Calculated properties

An In atom (with a share of the trapped electrons; neighbours O at 2.02, 2.09 and 2.29 Å; nearest metal Zn at 2.68 Å; 1.43 Å from the defect) at an O vacancy (charge 0; the missing O was bonded to 1 In and 3 Zn; nearest metals In at 1.4 Å, Zn at 1.7 Å, Zn at 2.1 Å, Zn at 2.4 Å and Ga at 3.7 Å) in amorphous InGaZnO4 generated with a cooling rate of 270 K/ps was studied in HSE06 ΔSCF on r2SCAN geometries (remark: not checked against measurements; a learned potential made the glass), where its In 3d XPS binding energy shift vs. the mean over In atoms in the defect-free film equals 0.37 eV. An In atom (with a share of the trapped electrons; neighbours O at 2.10, 2.17, 2.40 and 2.64 Å; nearest metal In at 3.02 Å; 4.35 Å from the defect) at interstitial H (charge -1; as a hydroxyl; nearest metals Ga at 2.4 Å, Ga at 2.4 Å, Ga at 2.6 Å, In at 2.9 Å and In at 3.1 Å) in amorphous In-Ga mixed oxide with a molar In-to-Ga ratio of 1:1 was studied in HSE06 ΔSCF on r2SCAN geometries (remark: not checked against measurements; a learned potential made the glass; it may ionize in a larger cell; metals trap two of the electrons, and in HSE06 such forms are almost never as stable as charge +1; includes a lasting rearrangement of the glass; without the cell's charged background, about 0.2 eV higher per unit of positive charge), where its In 3d XPS binding energy shift vs. the mean over In atoms in the defect-free film equals -0.65 eV. Within HSE06 ΔSCF on r2SCAN geometries, the nearest metal to an H on metal at interstitial H (charge -1) in amorphous oxide with a metal composition of In:Ga:Zn = 5:1:3 (remark: not checked against measurements; a learned potential made the glass; without the cell's charged background, about 0.2 eV higher per unit of positive charge; some sites include a lasting rearrangement of the glass; most sites probably have a lower form) is found to have an In 3d BE shift vs. the defect-free film's In mean (average of 9 In sites) of -0.25 eV, an In 3d BE shift vs. the defect-free film's In mean (lowest of 9 In sites) of -0.53 eV, a ΔBE(In 3d) relative to the In mean in the defect-free film (max of 9 In sites) of 0.00 eV, a Zn 2p BE shift vs. the defect-free film's Zn mean (average of 7 Zn sites) of -0.16 eV, a Zn 2p BE shift vs. the defect-free film's Zn mean (lowest of 7 Zn sites) of -0.34 eV and a ΔBE(Zn 2p) relative to the Zn mean in the defect-free film (max of 7 Zn sites) of 0.11 eV. Within r2SCAN ΔSCF, a metal with a share of the trapped electrons at interstitial H (charge -1; with two electrons trapped on metals) in amorphous oxide with a metal composition of In:Ga:Zn = 2:2:1 (remark: not checked against measurements; a learned potential made the glass; without the cell's charged background, about 0.2 eV higher per unit of positive charge; some sites may ionize in a larger cell; some sites aren't minima in HSE06; some sites include a lasting rearrangement of the glass; most sites are probably less stable than at charge +1) is found to have a mean shift in In 3d core-electron binding energy (ΔCEBE) across the 10 sites whose first coordination shell is 3 O, measured from the In average in the defect-free film of -0.27 eV, a mean shift in In 3d core-electron binding energy (ΔCEBE) across the 18 sites whose first coordination shell is 4 O, measured from the In average in the defect-free film of -0.40 eV, a mean shift in In 3d core-electron binding energy (ΔCEBE) across the 11 sites whose first coordination shell is 5 O, measured from the In average in the defect-free film of -0.47 eV, a Zn 2p BE shift vs. the defect-free film's Zn mean (average of 6 Zn sites) of -0.20 eV, a Zn 2p BE shift vs. the defect-free film's Zn mean (lowest of 6 Zn sites) of -0.28 eV and a ΔBE(Zn 2p) relative to the Zn mean in the defect-free film (max of 6 Zn sites) of -0.09 eV. An In atom (with a share of the trapped electrons; neighbours O at 2.21, 2.25, 2.33 and 2.35 Å; nearest metal Ga at 3.17 Å; 1.75 Å from the defect) at an O vacancy (charge 0; the missing O was bonded to 2 In and 1 Ga; nearest metals In at 1.8 Å, In at 2.3 Å, Ga at 2.6 Å, Ga at 3.0 Å and Ga at 3.3 Å) in amorphous In-Ga-Zn oxide (In:Ga:Zn = 3:2:1) was studied in LAK ΔSCF on r2SCAN geometries (remark: not checked against measurements; a learned potential made the glass; it may ionize in a larger cell), where its In 3d XPS binding energy shift vs. the mean over In atoms in the defect-free film equals -1.03 eV. Within r2SCAN ΔSCF on HSE06 geometries, an In atom (bonded to 4 O at 2.06 to 2.12 Å; 2.5 Å from the defect's centre; 0.4 Å into the amorphous Al2O3 from the interface) at an O vacancy (charge +2; 2.0 Å into the amorphous Al2O3 from the interface) in a stack of a-Al2O3/a-InGaZnO4 stack (remark: atoms' shifts narrowly missed their lab check; one small model of the interface; includes a wider rearrangement of the stack; not converged with the cell's size) is found to have an In 3d BE shift vs. the same atom without the defect of 0.55 eV. An In atom (with a share of the trapped electrons; neighbours O at 2.07, 2.13 and 2.32 Å; nearest metal In at 2.99 Å; 2.37 Å from the defect) at an O vacancy holding one H (charge -1; as H on metal; the missing O was bonded to 3 In; nearest metals In at 2.1 Å, In at 2.4 Å, In at 2.5 Å, In at 3.2 Å and In at 3.6 Å) in amorphous In2O3 was studied in LAK ΔSCF on r2SCAN geometries (remark: not checked against measurements; a learned potential made the glass; it may ionize in a larger cell; metals trap two of the electrons, and in HSE06 such forms are almost never as stable as charge +1; includes a lasting rearrangement of the glass; without the cell's charged background, about 0.2 eV higher per unit of positive charge), where its In 3d XPS binding energy shift vs. the mean over In atoms in the defect-free film equals -0.66 eV. Within r2SCAN ΔSCF, an In atom (neighbours O at 2.10, 2.16, 2.17, 2.18, 2.28 and 2.32 Å; nearest metal Zn at 3.10 Å; 3.83 Å from the defect) at interstitial H (charge +1; as a hydroxyl; nearest metals In at 2.5 Å, In at 2.6 Å, In at 2.9 Å, In at 3.2 Å and Zn at 3.2 Å) in amorphous In-Zn oxide (In:Zn = 1:1) (remark: not checked against measurements; a learned potential made the glass; includes a lasting rearrangement of the glass; without the cell's charged background, about 0.2 eV higher per unit of positive charge) is found to have an In 3d XPS binding energy shift vs. the mean over In atoms in the defect-free film of 0.15 eV. Within LAK ΔSCF on r2SCAN geometries, an In atom (with a share of the trapped electrons; neighbours O at 2.09, 2.17, 2.25 and 2.40 Å; nearest metal Zn at 2.67 Å; 3.27 Å from the defect) at interstitial H (charge -1; as a hydroxyl; nearest metals Ga at 2.4 Å, Zn at 2.6 Å, In at 2.9 Å, Zn at 3.0 Å and Zn at 3.0 Å) in amorphous oxide with a metal composition of In:Ga:Zn = 1:3:2 (remark: not checked against measurements; a learned potential made the glass; metals trap two of the electrons, and in HSE06 such forms are almost never as stable as charge +1; includes a lasting rearrangement of the glass; without the cell's charged background, about 0.2 eV higher per unit of positive charge) is found to have an In 3d XPS binding energy shift vs. the mean over In atoms in the defect-free film of -0.61 eV. An In atom (with a share of the trapped electrons; neighbours O at 2.05, 2.10, 2.16 and 2.28 Å; nearest metal In at 2.77 Å; 5.5 Å from the defect) at interstitial H (charge -1; as a hydroxyl; nearest metals In at 2.5 Å, In at 2.6 Å, In at 2.8 Å, In at 2.8 Å and Zn at 3.4 Å) in amorphous oxide with a metal composition of In:Ga:Zn = 10:1:1 was studied in r2SCAN ΔSCF (remark: not checked against measurements; a learned potential made the glass; it may ionize in a larger cell; metals trap two of the electrons, and in HSE06 such forms are almost never as stable as charge +1; without the cell's charged background, about 0.2 eV higher per unit of positive charge), where its In 3d XPS binding energy shift vs. the mean over In atoms in the defect-free film equals -0.90 eV. An In atom (with a share of the trapped electrons; neighbours O at 2.07, 2.13, 2.17 and 2.34 Å; nearest metal Ga at 2.88 Å; 1.51 Å from the defect) at an O vacancy (charge 0; the missing O was bonded to 2 In and 1 Ga; nearest metals In at 1.5 Å, In at 1.8 Å, Ga at 1.9 Å, Ga at 3.5 Å and In at 3.6 Å) in amorphous In-Ga mixed oxide with a molar In-to-Ga ratio of 2:1 was studied in r2SCAN ΔSCF (remark: not checked against measurements; a learned potential made the glass), where its In 3d XPS binding energy shift vs. the mean over In atoms in the defect-free film equals -0.66 eV. Within HSE06 ΔSCF on r2SCAN geometries, an In atom (with a share of the trapped electrons; neighbours O at 2.16, 2.17, 2.23 and 2.28 Å; nearest metal In at 2.88 Å; 1.66 Å from the defect) at an O vacancy (charge 0; the missing O was bonded to 3 In; nearest metals In at 1.7 Å, In at 1.8 Å, In at 2.2 Å, In at 3.2 Å and Ga at 3.6 Å) in amorphous oxide with a metal composition of In:Ga:Zn = 3:1:1 (remark: not checked against measurements; a learned potential made the glass) is found to have an In 3d XPS binding energy shift vs. the mean over In atoms in the defect-free film of -0.38 eV. Within HSE06 ΔSCF on r2SCAN geometries, an In atom (neighbours O at 2.05, 2.19, 2.21, 2.31 and 2.49 Å; H at 1.84 Å; nearest metal In at 2.94 Å; 1.84 Å from the defect) at an O vacancy holding one H (charge -1; as H on metal; the missing O was bonded to 2 In and 2 Zn; nearest metals In at 2.2 Å, In at 2.2 Å, Zn at 2.5 Å, Zn at 2.9 Å and Zn at 3.0 Å) in amorphous oxide with a metal composition of In:Ga:Zn = 2:1:2 (remark: not checked against measurements; a learned potential made the glass; it may ionize in a larger cell; metals trap two of the electrons, and in HSE06 such forms are almost never as stable as charge +1; includes a lasting rearrangement of the glass; without the cell's charged background, about 0.2 eV higher per unit of positive charge) is found to have an In 3d XPS binding energy shift vs. the mean over In atoms in the defect-free film of -0.28 eV. Within HSE06 ΔSCF, an In atom (bonded to 5 O at 2.05 to 2.17 Å; 2.2 Å from the defect's centre; 1.1 Å into the amorphous In3GaZn2O8 from the interface) at an O vacancy (charge +2; 0.1 Å into the amorphous In3GaZn2O8 from the interface) in a stack of a-Al2O3/a-In3GaZn2O8 stack (remark: atoms' shifts narrowly missed their lab check; one small model of the interface; includes a wider rearrangement of the stack; atoms move off their sites) is found to have an In 3d BE shift vs. the same atom without the defect of 0.05 eV. Within HSE06 ΔSCF on r2SCAN geometries, an In atom (with a share of the trapped electrons; neighbours O at 2.14, 2.15, 2.30 and 2.46 Å; nearest metal In at 2.79 Å; 4.9 Å from the defect) at interstitial H (charge -1; as a hydroxyl; nearest metals In at 2.5 Å, Zn at 2.7 Å, Zn at 2.7 Å, Zn at 2.7 Å and Zn at 2.7 Å) in amorphous oxide with a metal composition of In:Ga:Zn = 1:1:4 (remark: not checked against measurements; a learned potential made the glass; metals trap two of the electrons, and in HSE06 such forms are almost never as stable as charge +1; includes a lasting rearrangement of the glass; without the cell's charged background, about 0.2 eV higher per unit of positive charge) is found to have an In 3d XPS binding energy shift vs. the mean over In atoms in the defect-free film of -0.17 eV. Within LAK ΔSCF on r2SCAN geometries, an In atom (neighbours O at 2.07, 2.09, 2.14, 2.18 and 2.28 Å; nearest metal Ga at 2.88 Å; 2.44 Å from the defect) at interstitial H (charge +1; as a hydroxyl; nearest metals Zn at 2.4 Å, Ga at 2.4 Å, In at 2.4 Å, Ga at 2.8 Å and In at 2.8 Å) in amorphous oxide with a metal composition of In:Ga:Zn = 1:2:1 (remark: not checked against measurements; a learned potential made the glass; without the cell's charged background, about 0.2 eV higher per unit of positive charge) is found to have an In 3d XPS binding energy shift vs. the mean over In atoms in the defect-free film of 0.44 eV.